## (100) B2N3Sc surface in C2/m, #12, 10.9-Å-thick slab
LDA results
EA: 4.6 eV

## In2Al3P5 in Imm2, (100) surface, 6.0 Å film
HSE06 results
EA: 4.7 eV

## S4SnZr in P2/m, #10, 2D sheet, 2L
PBE+D3(BJ) results
EA: 6.3 eV

## cesium chloride, (001) surface slab, ca. 11 Å thick, outermost cesium exchanged for thallium
rSCAN results
EA: 2.8 eV

## 6R-lead diiodide, 2D sheet, 2L
LDA results
EA: 4.2 eV

## (10-10) wurtzite zinc telluride surface in P63mc, #186, 14.8-Å-thick slab
PBEsol results
EA: 3.5 eV
expt.: ZnTe (zincblende, F-43m): electron affinity 3.53 eV

## (100) As2Ga3P surface in I-4m2, #119, 5.9-Å-thick slab
r2SCAN+D3(BJ) results
EA: 4.9 eV

## MoSe4W in C2/m, #12, 2D sheet, 3L
LDA results
EA: 4.3 eV

## (0001) yttrium(III) oxide surface in R-3c, #167, 5.1-Å-thick slab
r2SCAN+rVV10 results
EA: 1.0 eV
expt.: Y2O3 (Ia-3): electron affinity 1.84 eV

## alpha-quartz SiO2 in P3221, (0001) surface, 9.2 Å film
HSE06@PBE results
EA: 4.3 eV
expt.: SiO2 (amorphous): electron affinity 0.9 eV (300 K, approximate)

## WMo2S4Te2, sheet
PBE+rVV10L results
EA: 3.7 eV

## Janus PtSSe in P3m1, sheet, 2 layers
PBE+D3(BJ) results
remark: doubtful
EA: 5.3 eV